Q: What does r2SCAN+rVV10 give for Cu4Ge2K [R-3m]?
A: The ρ is 5.87 g/cm3, the decomposition energy ΔE_d (compound minus competing phases) is 71 meV per atom, the cohesion energy is 3.67 eV atom⁻¹ and the N(E_F) is 0.42 per eV per atom.